With PBEsol, we obtain for the band of the rock of CH3 bonded to Si (mixed with the motion of the slab's own bonds; the highest in wavenumber of 3 such; 4 modes per cell) at the reacting site before the step O-H* + HfCl4 → O-HfCl3* + HCl on α-cristobalite SiO2(101) with OSi(CH3)3 and OH surface densities of 2.4 and 2.4 nm⁻², respectively (1.6 nm² per periodic cell) (remark: such values missed their lab check in r2SCAN+rVV10; one of several forms of this termination; less sure, as it couples to atoms that were held) an intensity-weighted centroid of the harmonic frequencies of 790 1/cm.